Simulation summary

indium gallium oxide (amorphous, 2 In per 1 Ga), In atom (bonded to 4 O at 2.03 to 2.13 Å), defect-free, melt-quenched sample 7 by r²SCAN with semicore states (remark: such values missed their lab check, which had only other elements; a learned potential made the glass) => ¹¹⁵In NMR quadrupolar coupling parameter C_Q -181 MHz
amorphous In-Zn oxide (In:Zn = 5:1), In atom (bonded to 6 O; 3.73 Å from the defect) at interstitial H (charge -1; as H on metal; nearest metals In at 1.9 Å, In at 1.9 Å, In at 3.2 Å, In at 3.2 Å and In at 3.5 Å) by r²SCAN (remark: such values missed their lab check, which had only other elements; a learned potential made the glass; usually not the lowest form at this charge; includes a lasting rearrangement of the glass) => ¹¹⁵In NMR quadrupolar coupling parameter C_Q -222 MHz, asymmetry parameter of the nuclear quadrupole interaction 0.60